First-principles data

At the hybrid DFT (HSE06) level, an O vacancy in amorphous InGaZnO4 of low density (5.53 g/cm³) (168-atom sample no. 4, Fermi level at the conduction band minimum, against ½O2) (remark: a learned potential made the glass; not checked against measurements; corrected for the glass's own relaxation) shows an E_f + Em (lowest formation energy, long-range migration barrier), q = +2 of 3.84 eV. At the DD-PBE0 level, interstitial H in amorphous In-Ga-Zn-O with an In:Ga:Zn atomic ratio of 1:3:2 (sample #1 (168 atoms), Fermi level at the CBM, relative to ½H2) (remark: a learned potential made the glass; the activation energy is too high, to judge by measurements) shows an E_f + Em (lowest formation energy, long-range migration barrier), q = +1 of 1.12 eV.